Computed values

| crystal | symmetry | functional | result | measured |
|---|---|---|---|---|
| Fe2VO5 | Cmc21 | r2SCAN+U | density 4.47 g/cm³; energy above competing phases 45 meV/atom | - |
| MnKBr4 | I41/a | r²SCAN | density 3.32 g/cm³; energy above competing phases 79 meV/atom; cohesive energy 2.81 eV/atom | - |
| AlRh3Fe8 | Pmmm | r²SCAN | density 8.63 g/cm³; energy above competing phases 12 meV/atom; cohesive energy 5.06 eV/atom; states at Fermi level 0.43 per eV per atom | - |
| Ir9V7 | I4/mmm | GGA-PBE | density 15.50 g/cm³; energy above competing phases 36 meV/atom; cohesive energy 6.97 eV/atom; states at Fermi level 0.94 per eV per atom | - |
| europium(II) metaborate | Fdd2 | r²SCAN | density 4.51 g/cm³; energy above competing phases 16 meV/atom; cohesive energy 6.56 eV/atom | EuB2O4 (Pbcn): density = 4.61 g/cm³ |
| alpha-strontium orthophosphate | R-3m | r2SCAN+rVV10 | density 4.59 g/cm³; energy above competing phases -63 meV/atom; cohesive energy 5.97 eV/atom | density = 4.53 g/cm³ (trigonal) |
| Fe3Co4As | Im-3m | r²SCAN | density 8.51 g/cm³; energy above competing phases 80 meV/atom; cohesive energy 4.61 eV/atom; states at Fermi level 0.40 per eV per atom | - |
| calcium metavanadate | C2/m | r²SCAN | density 3.10 g/cm³; energy above competing phases -12 meV/atom; cohesive energy 5.98 eV/atom | - |
| Sb2AsS2 | C2/m | r2SCAN+D4 | density 5.15 g/cm³; energy above competing phases -8 meV/atom | density = 5.21 g/cm³ (paakkonenite) |
| OsRuV | Ama2 | r²SCAN | density 13.85 g/cm³; cohesive energy 6.44 eV/atom; states at Fermi level 1.047 per eV per atom | - |
| Mn2YCaO6 | Pmn21 | r²SCAN | density 5.19 g/cm³; energy above competing phases -3 meV/atom; cohesive energy 5.82 eV/atom; states at Fermi level 0.15 per eV per atom | - |
| neptunium monoarsenide | Pm-3m | GGA-PBE | density 12.04 g/cm³; energy above competing phases 150 meV/atom; cohesive energy 4.62 eV/atom; states at Fermi level 2.19 per eV per atom | - |
| CaTe2 | Pnnm | GGA-PBE | density 4.33 g/cm³; energy above competing phases 118 meV/atom; cohesive energy 3.23 eV/atom | - |
| MgZn2-type Tc2Zr | - | r²SCAN | density 9.34 g/cm³; energy above competing phases -47 meV/atom; cohesive energy 6.42 eV/atom; states at Fermi level 0.90 per eV per atom | - |
| Co9Se8 | P1 | r²SCAN | density 5.92 g/cm³; cohesive energy 3.87 eV/atom; states at Fermi level 0.167 per eV per atom | - |
| CoTa4 | P213 | GGA-PBE | density 15.38 g/cm³; energy above competing phases 99 meV/atom; cohesive energy 7.57 eV/atom; states at Fermi level 1.08 per eV per atom | - |